First-principles data

With LDA+U, we obtain for the (111) face of CmO2 in Fm-3m (9.3 Å film) a surface energy per unit area of 0.94 J/m².